DFT results

monoclinic NbVS5 (space group P21/m, No. 11) was studied in rVV10, where its bulk modulus equals 44 GPa.
Within OFR2, a neutral Al(Ga) center (next to 4 N) in monoclinic Ga2Al4N5As (space group Cm, No. 8) (vs. pure elements, 24 atoms/cell) (remark: doubtful: it includes the strain energy of another functional's geometry) is found to have a formation energy of -1.6 eV.
Within DFT (r2SCAN), Zn substituting for Ni in SrVNiAs2 (space group I-4m2) (1 in 5) is found to have a density of states within about 0.4 eV of the Fermi level of 0.367 states/eV per atom, a spin polarisation near the Fermi level of 67.85 %, a net spin moment of the cell of 7.003 μB and a largest spin moment on one atom of 1.736 μB.
Within r2SCAN+rVV10, FeB-type HfSi (space group Pnma, No. 62) is found to have a density of states within about 0.2 eV of the Fermi level of 0.198 states/eV per atom.
An In(Sn) center (4-fold site) in tetragonal LaAg2Sn2 (space group P4/nmm, No. 129) (25% In doping) was studied in DFT (PBEsol), where its density of states within about 0.4 eV of the Fermi level equals 0.393 states/eV per atom.
A neutral V(Ir) center in tetragonal Zr4IrPt (space group P4/mcc, No. 124) (vs. pure elements, 24 atoms/cell) was studied in MACE-MPA-0 (machine-learned potential), where its formation energy equals 3.2 eV.
A neutral V(Cu) center (site 1 of 4) in trigonal MgCu8In3 (space group P3m1, No. 156) (vs. pure elements, 36 atoms/cell) was studied in r2SCAN+SOC (remark: doubtful: it includes the strain energy of another functional's geometry), where its formation energy equals 0.9 eV.
Within DFT (PBEsol), a neutral vanadium interstitial in tetragonal VPd3Au12 (space group P4/mmm, No. 123) (32 atoms per supercell) (remark: doubtful: the average over energy may be far from the value at the Fermi level itself, and can even change the other way) is found to have a density of states within about 0.4 eV of the Fermi level of 0.468 states/eV per atom.
The (10-10) face of trigonal NiAgCu4 (space group P-3m1, No. 164) (9.0 Å slab) was studied in HISS, where its magnetic moment equals 0.2 μB per atom.
Within DFT (PBEsol), the (11-20) face of trigonal HfZrCTe (space group P-3m1, No. 164) (3.5 Å slab) is found to have a surface energy of 1.5 J/m².
Within SevenNet-l3i5 (machine-learned potential), cubic Cs2AgRhF6 (space group Fm-3m, No. 225) is found to have a bulk modulus of 39 GPa.
The (0001) surface of VIr3 (space group P63/mmc) (8.6 Å film) was studied in DFT (r2SCAN), where its work function equals 5.5 eV.
rhombohedral Ta2NbAg6 (space group R-3m, No. 166) was studied in r2SCAN+D3(BJ)+SOC, where its density of states within about 0.4 eV of the Fermi level equals 0.343 states/eV per atom and its energy of mixing from NbAg2 and TaAg2 in the P6/mmm structure equals -0.832 meV/atom.
Within PBEsol+DMFT, a neutral v(Al) center in hexagonal V4AuAlC2 (space group P-6m2, No. 187) (32 atoms per supercell) is found to have a largest lasting moment of a d shell in the paramagnet of 0.170 μB and a largest instantaneous moment of a d shell of 1.809 μB.
Within DFT (r2SCAN), the (100) face of tetragonal Cs2AgBiCl6 (space group I4/m, No. 87) (7.5 Å slab) is found to have an electron affinity of 3.5 eV.
Within HSE06+D3(BJ), a Bi(Pt) center in trigonal TiPtTe4 (space group P-3m1, No. 164) (1 of 4 replaced) is found to have a density of states within about 0.4 eV of the Fermi level of 0.322 states/eV per atom.